DFT results

LaPt2PdSi2 [P-3m1] by PBEsol → formation enthalpy -1.0 eV per atom
Hf₅TiS₆ [P6̄2m, no. 189], (0001) in-plane biaxial strain of +2%, no out-of-plane cell relaxation by LDA → electronic density of states near the Fermi level (within about 0.4 eV) 0.173 states/eV per atom, energy relative to the unstrained structure 13.69 meV atom⁻¹, half-trace of the in-plane stress tensor (compression negative) 6.778 GPa
Mg₂CdZnSe₄ [P4̄m2, no. 115], +2% isotropic strain within the (110) plane by r2SCAN (remark: without LO-TO splitting) → highest-frequency Γ mode without LO–TO splitting 332 cm⁻¹
Na₂CsNbO₄ [I4̄2m, no. 121], in the Na₂TlNbO₄ lattice by GAM → static dielectric constant κ 6
AgNaSn₂F₆ [R3, no. 146] by PBEsol → atomic volume 15 A^3/atom
CoNi₇ [Fm3̄m, no. 225] by HSE12 (remark: doubtful) → lowest optical phonon frequency at Γ (imaginary shown as negative) 157.2 cm⁻¹
Hf₃CuAl₃Si₂ [P6̄2m, no. 189] by MACE-MPA-0 (machine-learned potential) → bulk modulus K 148 GPa
GdPt₅Al₂ [I4/mmm, no. 139] by r2SCAN → bulk modulus K 186 GPa
In5AlAs6 [P-4m2] by PBEsol → formation enthalpy -0.2 eV per atom
InGaAlN₃ [P6₃mc, no. 186] by r²SCANh → calculated Eg 2.0 eV
bixbyite In₂O₃, (111) in-plane biaxial strain of +3%, no out-of-plane cell relaxation by PBEsol → calculated Eg 0.7 eV; vs experimental value: unstrained In2O3 (Ia-3): band gap 2.6 eV
CaRu2Ga3 [P6/mmm] by optB88-vdW → electronic density of states near the Fermi level (within about 0.2 eV) 0.869 states/eV per atom
CaZnP [C2/m, no. 12] by PET-MAD-S 1.6+D3(BJ) (machine-learned potential) → Voigt–Reuss–Hill shear modulus 30.27 GPa, Young's modulus (Voigt–Reuss–Hill average) 77.95 GPa, Hill-averaged Poisson ratio 0.288, speed of sound (longitudinal, polycrystalline) 5.269 km s⁻¹, polycrystalline transverse sound velocity 2.877 km s⁻¹, ΘD (elastic) 348.2 K
FrRuF6 [R-3] by HISS (remark: doubtful) → conduction-band effective mass 6.54 m_e
Nb₆V₄CrFe [C2/m, no. 12] by HSE06 → calculated Eg 0.0 eV
AgCu₃ [Cmmm, no. 65] by r2SCAN → λep 0.163, electron mean free path at 300 K 32.71 nm
ScZrCu₂Ga₂ [P6̄m2, no. 187] by r²SCAN+D3(BJ)+SOC → atomic volume 16 A^3/atom
LiAgAl₂ [P4/mmm, no. 123], in the PdAgAl₂ lattice by HSEsol → electronic density of states near the Fermi level (within about 0.2 eV) 0.264 states/eV per atom, average Fermi velocity 9.399 10⁵ m/s
MgAuPdZn [F-43m] by PBEsol → lowest optical phonon frequency at Γ (imaginary shown as negative) 96.19 cm⁻¹
Cu₅In [R32, no. 155] by HSE06 → formation enthalpy 0.0 eV per atom
LaInS₂ [R3̄m, no. 166] by PBEsol → n_avg (long-wavelength limit, mean over directions) 2.862
MgTiIrGa [F-43m] by SevenNet-l3i5 (machine-learned potential) (remark: without LO-TO splitting) → highest-frequency Γ mode without LO–TO splitting 249 cm⁻¹
Sc₂PdRh [P4/mmm, no. 123] by r2SCAN → crystal density 7.220 g/cm³, mean NN distance 2.803 Å, lattice constant a 3.189 Å, c 6.765 Å, mean distance between the rhodium site and the 8 closest atoms 2.786 Å
Zr2ZnAl [Cmmm] by PBEsol+SOC → electronic density of states near the Fermi level (within about 0.2 eV) 0.706 states/eV per atom, average Fermi velocity 3.496 10⁵ m/s
Pb₂Mn₂S₃Te [Pm, no. 6] by MACE-MPA-0 (machine-learned potential) (remark: not the ground state) → lowest optical phonon frequency at Γ (imaginary shown as negative) 26.18 cm⁻¹
RbKCa₂P₂ [P4mm, no. 99] by evGW0@PBEsol → calculated direct band gap 2.764 eV
Rb₂CaThS₄ [P2/m, no. 10] by PBEsol → lowest optical phonon frequency at Γ (imaginary shown as negative) 62.69 cm⁻¹, mean high-frequency relative permittivity 4.606, n_avg (long-wavelength limit, mean over directions) 2.146
Mg3Zn3S4Te2 [P3m1] by HISS → conduction-band effective mass 0.23 m_e
HfCoCuAl [Pmm2] by WC → atomic volume 14 A^3/atom
AlInNb₂O₈ [P2, no. 3] by HISS → speed of sound (longitudinal, polycrystalline) 7.609 km s⁻¹, polycrystalline transverse sound velocity 3.838 km s⁻¹, ΘD (elastic) 578.7 K
La3Zn2Si [Cmmm] by HSE06 → lowest optical phonon frequency at Γ (imaginary shown as negative) 36.23 cm⁻¹
1T-VTe₂, shear strain of +6.75% between the [11̄00] and [112̄0] directions by rVV10 (remark: without LO-TO splitting) → highest-frequency Γ mode without LO–TO splitting 249 cm⁻¹